Gd_Hf–V_O pair at the 180° domain wall lying in the (010) plane of the polar o-phase (Pca2₁) of HfO₂, Pbca-type DW (tetragonal-mode reversal, no polar-layer shift), charge state +1, complex at (0, 0, 0) and (0.25, -0.25, 0.25) of the nonpolar parent, 3-coordinate O site, 53 Å² of DW per complex by LDA on r²SCAN+rVV10 geometries (remark: not checked against measurements; uncorrected for its images' field, which can attract the wall) => binding energy to the wall (positive if they attract) 0.040 eV, size of its energy difference between the two domains 0.000 eV
La_Hf–V_O pair at the 180° domain wall lying in the (010) plane of the polar o-phase (Pca2₁) of HfO₂, Pbca-type DW (tetragonal-mode reversal, no polar-layer shift), charge state +1, complex at (0, 0, 0) and (0.25, -0.25, 0.25) of the nonpolar parent, 3-coordinate O site, 53 Å² of DW per complex by PBEsol on r²SCAN+rVV10 geometries (remark: not checked against measurements; the defect's form is only metastable; uncorrected for its images' field, which can attract the wall) => binding energy to the wall (positive if they attract) 0.064 eV, size of its energy difference between the two domains 0.001 eV
La in place of Hf paired with a vacancy of O at the 180° domain wall on (010) in polar orthorhombic (Pca21) Hf0.5Zr0.5O2, with the tetragonal pattern reversed and the polar layers in register, which is locally Pbca, cations ordered in planes that alternate along c, charge +1, defect at (0, 0, 0) and (0.25, -0.25, 0.25) of the non-polar parent's cell, 3-fold O site, one defect per 53 Å² of wall by r²SCAN+rVV10 (remark: not checked against measurements; the defect's form is only metastable; uncorrected for its images' field, which can attract the wall) => binding energy to the wall (positive if they attract) 0.070 eV, size of its energy difference between the two domains 0.001 eV
Sc in place of Li at the 180° domain wall on (11-20) in R3c LiNbO3, the Y wall, charge +2, defect at (0.25, 0.25, 0.25) of the non-polar parent's rhombohedral cell, one defect per 82 Å² of wall by PBEsol on r²SCAN+rVV10 geometries (remark: not checked against measurements; uncorrected for its images' field, which can attract the wall) => binding energy to the wall (positive if they attract) 0.017 eV, size of its energy difference between the two domains 0.000 eV
Zr in place of Ti at the 180° domain wall on (110) in tetragonal PbTiO3, with a and b clamped to SrTiO3, charge 0, defect at (0.5, 0.5, 0.5) of the non-polar parent's cell, one defect per 91 Å² of wall by HSE06 on r²SCAN+rVV10 geometries (remark: not checked against measurements) => binding energy to the wall (positive if they attract) 0.105 eV, size of its energy difference between the two domains 0.000 eV
Mg in place of Ga paired with O in place of N at the 180° domain wall on (10-10) in wurtzite GaN, the zigzag inversion boundary IDB*, charge 0, defect at (0.333, 0.667, 0) and (0.333, 0.667, -0.5) of the non-polar parent's cell, one defect per 99 Å² of wall by r²SCAN+rVV10 (remark: not checked against measurements) => binding energy to the wall (positive if they attract) -0.032 eV, size of its energy difference between the two domains 0.467 eV
In_Hf at the 180° domain wall on (010) in polar orthorhombic Hf₀.₅Zr₀.₅O₂ (space group Pca2_1), cations ordered in alternating (001) layers, Pbca-type wall reversing the tetragonal pattern but keeping polar-layer registry, q = -1 defect on the (0, 0, 0) site of the paraelectric parent cell, one per 53 Å² of wall by HSE06 on r²SCAN+rVV10 geometries (remark: not checked against measurements; uncorrected for its images' field, which can attract the wall) => binding energy to the wall (positive if they attract) 0.032 eV, size of its energy difference between the two domains 0.001 eV
vacant O site at the (101̄0)-oriented 180° domain wall in w-ZnO, zigzag IDB* wall, defect charge q = +2, A_wall = 201 Å² per defect by LDA on r²SCAN+rVV10 geometries (remark: not checked against measurements; uncorrected for its images' field, which can attract the wall) => binding energy to the wall (positive if they attract) 0.287 eV, size of its energy difference between the two domains 0.002 eV